[transition-state theory on r2SCAN+rVV10] otherwise H-terminated Si(001)-(2×1) with rebonded SB steps, reaction Sb(CH3)3(g) → Sb(CH3)2* + CH3* (dissociative adsorption) at two neighbouring rebonded atoms at a step's foot (bare Si and bare Si), 4.73 nm² surface cell (remark: this method missed its lab check on barriers): log rate (base 10, s⁻¹ per free site) with the gas at 1 Torr as the initial state, at 400 °C = 1.4, log rate (base 10, s⁻¹ per free site) with the gas at 1 Torr as the initial state, at 600 °C = 1.3, log rate (base 10, s⁻¹ per free site) with the gas at 1 Torr as the initial state, at 800 °C = 1.3, log rate (base 10, s⁻¹ per free site) with the gas at 1 Torr as the initial state, at 1000 °C = 1.3, log k (base 10, s⁻¹) referenced to the adsorbed state, T = 400 °C = 2.9, log k (base 10, s⁻¹) referenced to the adsorbed state, T = 600 °C = 5.1
[transition-state theory on RPBE//r2SCAN+rVV10] hydroxylated α-quartz SiO2(0001) (9.7 geminal silanols/nm²), etch step (*O)2SiF(OH) + HCl(g) → (*O)2SiClF + H2O(g) (HCl replacing OH), 1.44 nm² surface cell (remark: r2SCAN+rVV10 missed its lab check on barriers): log10 of the rate of passage through the TS in s⁻¹ per free site from the gas-phase reactant at 1 Torr and 25 °C = -24.9, log10 of the rate of passage through the TS in s⁻¹ per free site from the gas-phase reactant at 1 Torr and 250 °C = -13.4, log10 of the rate of passage through the TS in s⁻¹ per free site from the gas-phase reactant at 1 Torr and 600 °C = -7.3